First-principles data

We ran r2SCAN molecular dynamics on the recoil ejection of HfF5 from the surface of amorphous HfO₂ after 7.5 per nm² O-to-2 F replacements on the bare surface (HfF₅ with its shared ligands kicked outward normal to the surface, its Hf bonded to 2 surface F atoms and its F atoms making 4 bonds to surface Hf, Hf 1.82 Å under the uppermost atom, 1.19 nm², 0 K) (remark: not checked against measurements; it probably comes clear as an ion, and the cost of making it neutral is counted; may be off, as the trajectory didn't conserve energy well; a learned potential made the glass) and found that its outward kinetic energy left to the HfF5 once it has escaped (estimated after a recoil of 16.5 eV) is 0.13 eV.